Calculated properties

rhombohedral SrAl2O(BO3)2 [No. 155] by DFT (r2SCAN) -> density ρ 2.73 g/cc
tetragonal KRaBiO4 [No. 107] by DFT (r2SCAN) -> average net Bader charge per K atom 0.85 e, average net Bader charge per Ra atom 1.63 e, average net Bader charge per Bi atom 2.55 e, average net Bader charge per O atom -1.26 e